Crystal  System  Method  Remark  Change in standard Gibbs free energy at 25 °C [kJ/mol]
aqueous conversion of [Sr(C6H5O7)(H2O)5]⁻ (dodecahedral, singlet, ligand bound by 1 alcohol OH and 2 carboxyl O, protonated at coordinated alcohol O) to [Sr(C6H5O7)(H2O)5]⁻ (dodecahedral, singlet, ligand bound by 3 carboxyl O, protonated at alcohol O)  ligand, in any protonation state: citrate  r2SCAN-D4/SMD//B3LYP-D4 with no outer waters  not checked against measurements  8.4
aqueous conversion of [MoO2(C4H5O6)(OH)(H2O)] (distorted octahedral, singlet, ligand bound by 1 alcohol OH and 1 carboxyl O, protonated at alcohol O, carboxyl O and coordinated alcohol O) to [MoO2(C4H5O6)(OH)] (octahedral, singlet, ligand bound by 1 alcohol O and 2 carboxyl O, protonated at alcohol O and carboxyl O ×2)  balanced by liquid water; ligand, in any protonation state: L-tartrate  LC-ωPBE-D3(BJ)/SMD//B3LYP-D4 with no outer waters  not checked against measurements  12.9
the aqueous conversion of [Mn(HO2)(OH)(H2O)4] (octahedral, sextet, ligand bound by 1 O, protonated at O) to [Mn(H2O2)(OH)2(H2O)3] (octahedral, sextet, ligand bound by 1 OH, protonated at O and coordinated O)  balanced by liquid water; ligand, in any protonation state: peroxide  PBE0-D3(BJ)/SMD//B3LYP-D4 with no outer waters  not checked against measurements  -5.1
aqueous conversion of [Bi(HO2)(OH)(H2O)3]⁺ (roughly square pyramidal, singlet, ligand bound by 1 O, protonated at O) to [Bi(HO2)(OH)(H2O)4]⁺ (octahedral, singlet, ligand bound by 1 O, protonated at O)  balanced by liquid water; ligand, in any protonation state: peroxide  PBE0-D3(BJ)/SMD//B3LYP-D4 with no outer waters  not checked against measurements  14.8